Simulation summary

crystal	system	theory	remark	result
T-phase (P42/nmc) ZrO2 (110) film with 12 layers of metal ions and vacuum on both sides	pristine surface, indexed using lattice parameters 3.6, 3.6 and 5.2 Å	r2SCAN on r2SCAN+rVV10 geometries	not checked against measurements; it may have no barrier to the lower form; only metastable	γ_surf (mean of both faces) 1.70 J m⁻²; ΔE vs. bulk monoclinic (P21/c) 313.1 meV per cation; magnitude of the vacuum potential step across the slab 0.01 eV
clean Si(001)-2×1, strained by −1.5% in its plane	reaction P (adatom) + Si (top layer) → P (top layer) + Si (adatom) (an adatom's exchange into the top layer), 2.29 nm² cell	rev-vdW-DF2//r2SCAN+rVV10	not checked against measurements	reaction energy ΔE -0.08 eV